1. thallium gallium ditelluride, two-dimensional crystal, uniaxial strain of +1.5% in the sheet plane, transverse to the shortest primitive vector: WC calculated energy gap 0.57 eV
2. CdHgZn6S8 [P3m1, trigonal]: PET-OMAD-S (machine-learned potential) E_form -0.70 eV atom⁻¹
3. PtPdAuIn [Pmm2], +1% biaxial strain in the (001) plane, other dimensions held: PBEsol electronic density of states near the Fermi level (within about 0.2 eV) 0.299 states/eV per atom, ⟨v_F⟩ 8.053 10⁵ m/s
4. NaHZr2O5 [Cm, monoclinic]: HSEsol calculated lowest direct bandgap 4.627 eV
5. germanium carbide, two-dimensional crystal, uniaxially strained by +1.6% along a shortest lattice vector: revPBE+D3(BJ) calculated lowest direct bandgap 2.132 eV
6. CdMnSe2 [Cm, monoclinic], +2.25% uniaxial deformation along [001], cell otherwise fixed: r2SCAN electron band mass 0.18 mₑ
7. Al2PAs [P3m1, trigonal], -0.8% [0001] uniaxial strain: HSE06@PBE calculated lowest direct bandgap 2.657 eV
8. HfZrO4 [Pc], -0.5% biaxial strain in the (001) plane: r2SCAN unit cell dimension a 5.018 angstrom, b lattice parameter 5.227 angstrom, c lattice constant 5.084 angstrom, volumetric mass density 8.310 g/cc, average nearest-neighbor distance 2.058 angstrom, smallest first-neighbour distance of oxygen 2.019 angstrom
9. Zr2SSeTe2 [P3m1, trigonal]: PBE+D3(BJ) volumetric mass density 5.806 g/cc, average nearest-neighbor distance 2.720 angstrom, unit cell dimension a 3.736 angstrom, average nearest-neighbor distance at the 6-coordinate Zr site 2.773 angstrom
10. AlGa3P4 [P-43m, cubic]: PBE electron band mass 0.19 mₑ
11. La2ScGaO6 [P4/mmm, tetragonal]: MACE-MPA-0 (machine-learned potential) mean atomic volume 12.7 Å³ per atom
12. BiSbTe3 [C2, monoclinic]: GLLB-SC calculated energy gap 0.35 eV